Computed values

When InAl<sub>3</sub>P<sub>4</sub> (R3m, no. 160) is calculated with PET-MAD-S 1.6+D3(BJ) (machine-learned potential), the volume is 21 Å³ per atom.
When Ag<sub>2</sub>SiS<sub>3</sub> (Cmc2<sub>1</sub>, no. 36) is calculated with PBEsol, the mean electron effective mass is 0.20 electron masses.